Simulation summary

Formula; System; Theory; Average QTAIM atomic charge of Zn [e]; Average QTAIM atomic charge of Y [e]; Average QTAIM atomic charge of O [e]
Y-doped zinc-blende ZnO (8.33% of cation sites) with 4.17% compensating cation vacancies; zero stress, one Zn42Y4O48 special quasirandom structure (SQS); r2SCAN+rVV10; 1.27; 2.21; -1.30